Relaxed structures from a DFT study of the aqueous cleavage of the Si-Ge bond of SiH2(GeH3)-GeH3 (a cluster model of SiGe) by OH⁻; no further explicit waters

They can include metastable forms and fragments. Learned potentials proposed many of the starting structures.

The reactants' complex (2 Ge, 9 H, 1 O and 1 Si atoms, charge -1, singlet), relaxed in B3LYP-D4 in a continuum of water:
13
pbc="F F F"
Ge 1.446 0.551 1.247
Si 0.161 0.959 -0.725
Ge -0.549 -1.101 -1.706
O -2.561 -0.225 1.955
H 0.654 -0.321 2.244
H 1.83 1.867 1.957
H 2.747 -0.197 0.888
H 0.997 1.704 -1.708
H -1.017 1.806 -0.401
H -1.265 -1.985 -0.666
H 0.672 -1.88 -2.24
H -1.516 -0.861 -2.885
H -1.601 -0.318 2.04

The products' complex (2 Ge, 9 H, 1 O and 1 Si atoms, charge -1, singlet), relaxed in B3LYP-D4 in a continuum of water:
13
pbc="F F F"
Ge 0.656 1.247 -1.57
Si 0.019 1.713 0.713
Ge -0.608 -2.377 0.771
O -1.44 1.203 1.093
H -0.321 1.87 -2.605
H 2.057 1.808 -1.945
H 0.71 -0.262 -1.924
H 0.218 3.202 0.838
H 1.135 1.134 1.542
H -1.379 -2.144 2.081
H -0.331 -3.886 0.612
H -1.445 -1.888 -0.421
H 0.729 -1.621 0.815

An intermediate (2 Ge, 9 H, 1 O and 1 Si atoms, charge -1, singlet), relaxed in B3LYP-D4 in a continuum of water:
13
pbc="F F F"
Ge 1.492 -1.216 -0.217
Si -0.363 -0.22 0.967
Ge -1.104 1.027 -1.189
O -0.39 1.359 1.658
H 1.237 -1.513 -1.721
H 2.723 -0.264 -0.209
H 2.021 -2.546 0.398
H 0.08 -0.809 2.334
H -1.57 -1.107 0.821
H -0.094 1.961 -1.958
H -2.371 1.966 -1.134
H -1.524 0.042 -2.346
H -0.136 1.32 2.596

An intermediate (2 Ge, 9 H, 1 O and 1 Si atoms, charge -1, singlet), relaxed in B3LYP-D4 in a continuum of water:
13
pbc="F F F"
Ge 1.015 1.001 1.241
Si 0.234 1.73 -0.901
Ge -1.007 -2.173 -0.336
O 0.099 0.483 -1.986
H 1.47 2.215 2.084
H -0.08 0.267 2.042
H 2.221 0.048 1.105
H 1.194 2.697 -1.491
H -1.067 2.436 -0.723
H -2.162 -1.908 0.739
H -1.64 -3.537 -0.884
H -0.02 -2.884 0.702
H -0.257 -0.374 -1.59
